Computed values

When Zn3SSeTe (Imm2) is calculated with DFT (r2SCAN), the mean electron effective mass is 0.14 m_e.
We ran SCAN on CaZnSSe (P63mc) and found that its mean electron effective mass is 0.18 m_e.
We ran DFT (PBEsol) on LiH3NBr (P21) and found that its mean electron effective mass is 0.43 m_e.
When C12H12N2Te2 (P-1) (P = 6 GPa) is calculated with HSE06+D3, the mean electron effective mass is 0.70 m_e.
When PbZn7O8 (P3m1) is calculated with DFT (PBEsol), the mean electron effective mass is 0.64 m_e.
We ran DFT (r2SCAN) on In5GaAlN7 (R3m) (uniaxial strain ε = -1% along [0001]) and found that its mean electron effective mass is 0.13 m_e.
We ran EV93 on C7H8S (P21) (+3.6% biaxial strain parallel to (010)) and found that its mean electron effective mass is 1.75 m_e.
We ran LAK on Ca4N2HBr (R-3m) and found that its mean electron effective mass is 0.88 m_e.
When Rb2KAg3Sb2 (R-3m) is calculated with hybrid DFT (HSE06) (remark: doubtful), the mean electron effective mass is 0.35 m_e.
We ran DFT (r2SCAN) on Mg2GeO4 (magnesium orthogermanate) (I4/mmm) (P = 16 GPa) and found that its mean electron effective mass is 0.35 m_e.
When C8H12 (C2/c) is calculated with TASK, the mean electron effective mass is 1.41 m_e.
We ran rev-vdW-DF2 on δ-gallium(II) selenide and found that its mean electron effective mass is 0.10 m_e. As measured, GaSe (phase not stated) has an electron mass of 0.5 m_e (in the basal plane).